Simulation summary

Task: estimate the ωB97M-V/SMD//B3LYP-D4 with no outer waters result for the aqueous conversion of [Ce(C10H12N2O8)(H2O)2] (distorted dodecahedral, singlet, ligand bound by 2 amine N and 4 carboxyl O) to [Ce(C10H12N2O8)(H2O)3] (tricapped trigonal prismatic, singlet, ligand bound by 2 amine N and 4 carboxyl O) (balanced by liquid water; ligand, in any protonation state: ethylenediaminetetraacetate) (remark: not checked against measurements).
Answer: standard Gibbs energy change at 25 °C 34.0 kJ mol⁻¹

Task: estimate the ωB97M-V/SMD//B3LYP-D4 with no outer waters result for the aqueous conversion of [Zr(C5H7O2)2(H2O)4]²⁺ (square antiprismatic, singlet, ligand bound by 4 carbonyl O) to [Zr(C5H7O2)2(H2O)3]²⁺ (capped trigonal prismatic, singlet, ligand bound by 4 carbonyl O) (balanced by liquid water; ligand, in any protonation state: acetylacetonate) (remark: not checked against measurements).
Answer: standard Gibbs energy change at 25 °C 12.0 kJ mol⁻¹

Task: estimate the PBE0-D3(BJ)/SMD//B3LYP-D4 with no outer waters result for the aqueous conversion of [Mn(C2HO4)(H2O)4]⁺ (octahedral, sextet, ligand bound by 2 carboxyl O, protonated at carboxyl O) to [Mn(C2HO4)(H2O)5]⁺ (octahedral, sextet, ligand bound by 1 carboxyl O, protonated at carboxyl O) (balanced by liquid water; ligand, in any protonation state: oxalate) (remark: not checked against measurements).
Answer: standard Gibbs energy change at 25 °C 3.7 kJ mol⁻¹

Q: What does PBE0-D3(BJ)/SMD//B3LYP-D4 with no outer waters give for the aqueous conversion of [TiCl5(H2O)]²⁻ (octahedral, doublet) to [TiCl5]²⁻ (trigonal bipyramidal, doublet) (balanced by liquid water) (remark: not checked against measurements)?
A: The standard Gibbs energy change at 25 °C is 6.4 kJ mol⁻¹.

Q: What does LC-ωPBE-D3(BJ)/SMD//B3LYP-D4 with no outer waters give for the aqueous conversion of [Sc(SO4)2(H2O)4]⁻ (pentagonal bipyramidal, singlet, ligand bound by 3 sulfuryl O) to [Sc(SO4)2(H2O)4]⁻ (octahedral, singlet, ligand bound by 2 sulfuryl O) (ligand, in any protonation state: sulfate) (remark: not checked against measurements)?
A: The standard Gibbs energy change at 25 °C is 3.6 kJ mol⁻¹.

Q: What does r²SCAN-D4/SMD//B3LYP-D4 with no outer waters give for the aqueous conversion of [Sn(C6H6O7)(H2O)] (distorted seesaw, singlet, ligand bound by 1 alcohol OH and 2 carboxyl O, protonated at carboxyl O and coordinated alcohol O) to [Sn(C6H6O7)(H2O)] (seesaw, singlet, ligand bound by 1 alcohol O and 2 carboxyl O, protonated at carboxyl O ×2) (ligand, in any protonation state: citrate) (remark: not checked against measurements)?
A: The standard Gibbs energy change at 25 °C is -2.2 kJ mol⁻¹.

Q: What does LC-ωPBE-D3(BJ)/SMD//B3LYP-D4 with no outer waters give for the aqueous conversion of [SiO2(C6H5O3)(OH)]²⁻ (tetrahedral, singlet, ligand bound by 1 phenolic O) to [Si(C6H5O3)(OH)5]²⁻ (octahedral, singlet, ligand bound by 1 phenolic O) (balanced by liquid water; ligand, in any protonation state: maltolate) (remark: not checked against measurements)?
A: The standard Gibbs energy change at 25 °C is 31.1 kJ mol⁻¹.

Task: estimate the LC-ωPBE-D3(BJ)/SMD//B3LYP-D4 with no outer waters result for the aqueous conversion of [Mn(C6H5O2)(H2O)4]⁺ (octahedral, sextet, ligand bound by 1 phenolic O and 1 phenolic OH, protonated at coordinated phenolic O) to [Mn(C6H5O2)(H2O)5]⁺ (octahedral, sextet, ligand bound by 1 phenolic O, protonated at phenolic O) (balanced by liquid water; ligand, in any protonation state: catecholate) (remark: not checked against measurements).
Answer: standard Gibbs energy change at 25 °C 24.9 kJ mol⁻¹

Q: What does LC-ωPBE-D3(BJ)/SMD//B3LYP-D4 with no outer waters give for the aqueous conversion of [WO(C2O4)3]²⁻ (pentagonal bipyramidal, singlet, ligand bound by 6 carboxyl O) to [WO2(C2HO4)2(C2O4)]²⁻ (octahedral, singlet, ligand bound by 4 carboxyl O, protonated at carboxyl O ×2) (balanced by liquid water; ligand, in any protonation state: oxalate) (remark: not checked against measurements)?
A: The standard Gibbs energy change at 25 °C is 23.3 kJ mol⁻¹.

Task: estimate the ωB97M-V/SMD//B3LYP-D4 with 12 explicit outer waters and a learned potential's vibrations result for the aqueous conversion of [Fe(C2H3O2)(OH)(H2O)4] (octahedral, quintet, ligand bound by 1 carboxyl O) to [Fe(C2H3O2)(OH)(H2O)2] (square pyramidal, quintet, ligand bound by 2 carboxyl O) (balanced by liquid water; ligand, in any protonation state: acetate) (remark: not checked against measurements; unsure by about 10 kJ/mol; a structure keeps a stray imaginary mode).
Answer: standard Gibbs energy change at 25 °C 13.0 kJ mol⁻¹

Q: What does PBE0-D3(BJ)/SMD//B3LYP-D4 with no outer waters give for the aqueous conversion of [Ti(C3H2O4)(H2O)4]⁺ (octahedral, doublet, ligand bound by 2 carboxyl O) to [Ti(C3H3O4)(OH)(H2O)3]⁺ (octahedral, doublet, ligand bound by 2 carboxyl O, protonated at carboxyl O) (balanced by liquid water; ligand, in any protonation state: malonate) (remark: not checked against measurements)?
A: The standard Gibbs energy change at 25 °C is 14.1 kJ mol⁻¹.

Q: What does ωB97M-V/SMD//B3LYP-D4 with 12 explicit outer waters and a learned potential's vibrations give for the aqueous conversion of [Bi(C2H4NO2)(OH)(H2O)4]⁺ (capped trigonal prismatic, singlet, ligand bound by 1 amine N and 1 carboxyl O) to [Bi(C2H4NO2)(OH)(H2O)2]⁺ (square pyramidal, singlet, ligand bound by 1 amine N and 1 carboxyl O) (balanced by liquid water; ligand, in any protonation state: glycinate) (remark: not checked against measurements; unsure by about 10 kJ/mol)?
A: The standard Gibbs energy change at 25 °C is 1.0 kJ mol⁻¹.

Q: What does ωB97M-V/SMD//B3LYP-D4 with no outer waters give for the aqueous conversion of [Y(C6H6O7)(H2O)5]⁺ (square antiprismatic, singlet, ligand bound by 1 alcohol OH and 2 carboxyl O, protonated at carboxyl O and coordinated alcohol O) to [Y(C6H6O7)(H2O)6]⁺ (square antiprismatic, singlet, ligand bound by 2 carboxyl O, protonated at alcohol O and carboxyl O) (balanced by liquid water; ligand, in any protonation state: citrate) (remark: not checked against measurements)?
A: The standard Gibbs energy change at 25 °C is 11.7 kJ mol⁻¹.

Task: estimate the PBE0-D3(BJ)/SMD//B3LYP-D4 with no outer waters result for the aqueous conversion of [Ru(C2H7NO)2(H2O)2]²⁺ (octahedral, singlet, ligand bound by 2 alcohol OH and 2 amine N, protonated at coordinated alcohol O ×2) to [Ru(C2H7NO)2(H2O)3]²⁺ (octahedral, singlet, ligand bound by 1 alcohol OH and 2 amine N, protonated at alcohol O and coordinated alcohol O) (balanced by liquid water; ligand, in any protonation state: ethanolamine) (remark: not checked against measurements).
Answer: standard Gibbs energy change at 25 °C 13.6 kJ mol⁻¹

Q: What does r²SCAN-D4/SMD//B3LYP-D4 with no outer waters give for the aqueous conversion of [Fe(C6H5O2)(H2O)4]⁺ (octahedral, quintet, ligand bound by 1 phenolic O and 1 phenolic OH, protonated at coordinated phenolic O) to [Fe(C6H5O2)(H2O)5]⁺ (octahedral, quintet, ligand bound by 1 phenolic O, protonated at phenolic O) (balanced by liquid water; ligand, in any protonation state: catecholate) (remark: not checked against measurements)?
A: The standard Gibbs energy change at 25 °C is 5.8 kJ mol⁻¹.

Q: What does ωB97M-V/SMD//B3LYP-D4 with no outer waters give for the aqueous conversion of [Sn(C2O4)(OH)]⁻ (distorted trigonal pyramidal, singlet, ligand bound by 2 carboxyl O) to [Sn(C2O4)(OH)(H2O)]⁻ (seesaw, singlet, ligand bound by 2 carboxyl O) (balanced by liquid water; ligand, in any protonation state: oxalate) (remark: not checked against measurements)?
A: The standard Gibbs energy change at 25 °C is 7.5 kJ mol⁻¹.

Task: estimate the PBE0-D3(BJ)/SMD//B3LYP-D4 with no outer waters result for the aqueous conversion of [Cu(C6H5O3)(H2O)4]⁺ (octahedral, doublet, ligand bound by 1 carbonyl O and 1 phenolic O) to [Cu(C6H5O3)(H2O)3]⁺ (square pyramidal, doublet, ligand bound by 1 carbonyl O and 1 phenolic O) (balanced by liquid water; ligand, in any protonation state: maltolate) (remark: not checked against measurements).
Answer: standard Gibbs energy change at 25 °C -6.4 kJ mol⁻¹